| compound | space group | case | functional | remark | ΔHf (EF = E_VBM + Eg/2) [eV] |
|---|---|---|---|---|---|
| LaCuOS | P4/nmm | La on Cu's site, in the growth that favours it most | r2SCAN with HSE06 band edges | further charges may be stable | 5.62 |